According to r2SCAN+rVV10, Ge(100)-(2×1):H (one H on each dimer atom) after adsorbing 3.1 HCl per nm² (1.28 nm² cell) (remark: a rebuilt layer, which a real surface needn't reach) has a mean Bader charge (added H bonded to 1 Ge) of -0.30 e and a mean H-Ge bond length (added H bonded to 1 Ge) of 1.532 Å.